Simulation summary

hydroxylated wurtzite ZnO(0001), with 5.6 bridging OH per nm², surface O atom (bonded to 3 Zn, and to Zn of the adsorbate; level with the adsorbate-free surface's top heavy atom) beside the adsorbed product of the step O-H* + ZnEt2 → O-ZnEt* + C2H6, coverage 0.92 per nm² by r2SCAN ΔSCF on r2SCAN+rVV10 geometries (remark: its lab check passed, but had no case like this; the slab has an unscreened polarization field; the product may have lower forms) → core-hole screening contribution to the O 1s BE shift relative to the substrate signal -0.12 eV